pseudomorphic W/Ir(111), 3 monolayers
functional: r2SCAN+rVV10
surface work function: 5.60 eV
minimum first-layer–substrate Ir distance: 2.68 Å
Bader charge per atom in the first layer: 0.40 e
abs(m_s) per atom in the topmost layer, Hirshfeld partitioning: 0.00 μB
d-band center (ε_d) of the topmost layer relative to E_F: 0.20 eV

O vacancy in amorphous In–Ga–Zn–O with a cation ratio In:Ga:Zn of 1:3:6, 154-atom sample no. 6, Fermi level at the conduction band minimum, against ½O2
functional: r²SCAN
remark: a learned potential made the glass; not checked against measurements
ΔE_f of the most stable configuration among the sites, q = +2: 2.03 eV
ΔE_f of the most stable configuration among the sites, q = 0: 2.59 eV

H abstraction from NH₃* forming NH₂* and H* on Ru(0001) functionalized with 2.5 acac per nm², 1.59 nm² cell, acac: acetylacetonate
functional: optB88-vdW//rev-vdW-DF2
remark: not checked against measurements
Δ_rE for separately adsorbed species: 0.19 eV

SF₄ adsorption on OH- and H-covered Si(100)-2×1, one OH and one H per dimer, all OH on the same side of the row, coverage 0.85 per nm², intact
functional: rev-vdW-DF2//r2SCAN+rVV10
remark: not checked against measurements; at best metastable, as a reacted form is lower in r2SCAN+rVV10
E_slab+ads − E_slab − E_ads,free: -0.48 eV